optB88-vdW//rev-vdW-DF2 run on the reaction CCHCHCC* → CCHCHC* + C* on Ir(100) (remark: not checked against measurements) finished: reaction energy (each species adsorbed separately) = -0.30 eV
optB88-vdW//rev-vdW-DF2 run on cleavage of hydrogen from surface-bound SiH3CH3, with SiH2CH3 and H both staying adsorbed, on Mo5Si3(110) terminated by silicon (remark: not checked against measurements) finished: reaction energy (each species adsorbed separately) = -0.73 eV